First-principles data

* vacuum-separated Hf₀.₅Zr₀.₅O₂ (111) slab containing 5 cation layers and constructed from the monoclinic structure (space group P21/c), alternating planes of hafnium and zirconium, uptake of 4 H₂O per 49 Å² cell on each face: r²SCAN on r²SCAN+rVV10 geometries (remark: the same calculation in r2SCAN+rVV10 missed its lab check) surface energy (mean of both faces, relative to the crystal and free H2O at 0 K) -0.19 J/m2, ΔE per adsorbed H₂O with respect to the clean film (negative when adsorption is favored) -1.225 eV
* amorphous In-Ga-Zn oxide (In:Ga:Zn = 1:2:1), O atom (bonded to 1 In and 2 Ga; 3.28 Å from the defect) at interstitial H (charge +1; as a hydroxyl; nearest metals Ga at 2.4 Å, Ga at 2.4 Å, Zn at 2.4 Å, Ga at 2.7 Å and Zn at 2.9 Å): HSE06 on r²SCAN geometries (remark: such values missed their lab check; a learned potential made the glass) ¹⁷O quadrupolar coupling constant C_Q 5.84 MHz
* pristine Ru(0001), full inhibitor layer of 1,2-ethanedithiol (bound by ethanedithiol → C2H5S2* + ½ H2), 1.57 nm² supercell, coverage of 3.2 molecules/nm²: r²SCAN+rVV10 mean d(S-Ru) of the bonds to the surface 2.37 Å, average total Bader charge of the largest chemisorbed fragment of a molecule -0.50 e, change in the surface-normal dipole moment per cell compared with the uninhibited surface, positive if its positive end is on the vacuum side 2.31 e Å
* a free-standing (101) film of 5 cation layers cut from tetragonal (P42/nmc) HfO2, indexed on a 3.6 × 3.6 × 5.2 Å cell, with 1 NH3 taken up on each face per 45 Å² cell: PBEsol on r²SCAN+rVV10 geometries (remark: not checked against measurements; it may have no barrier to the lower form; only metastable) surface energy (mean of both faces, relative to the crystal and free NH3 at 0 K) 0.76 J/m2, relative energy ΔE taking the bulk m-phase (P21/c) and isolated NH₃ at 0 K as zero 347.2 meV per cation, ΔE per adsorbed NH₃ with respect to the clean film (negative when adsorption is favored) -1.340 eV